Simulation summary

With OFR2, we obtain for the (11-20) face of MgZn4S4Te [R3m, rhombohedral] (3.9 Å thick film) a conduction band minimum below the vacuum level of 2.93 eV.

With PBEsol, we obtain for Tl4Cr2F2I3Cl3 [C2, monoclinic] a highest Gamma-point phonon wavenumber of the calculated cell of 400.9 1/cm, a largest local spin magnetic moment μ_spin of 3.235 μ_B and a mixing enthalpy with respect to Immm Tl2CrFCl3 and Immm Tl2CrFI3 of 4.748 meV/atom.

With r2SCAN+SOC, we obtain for a neutral vacancy on the Nb sublattice (V_{Nb}) (next to 4 C and 2 N) in Ti3Nb2CN4 [I4mm, tetragonal] (50-atom host supercell) a DOS within ~0.4 eV of E_F of 0.334 states/eV per atom.

With PBEsol, we obtain for the (1 0 0) face of Pd4Au3Sn [I4/mmm, tetragonal] (10.4 Å thick film) a DOS within ~0.2 eV of E_F of 0.349 states/eV per atom.